DFT results

Li₅MnO₄ (P1̄)
functional: r2SCAN+U
largest spin moment within a sphere: 3.32 μB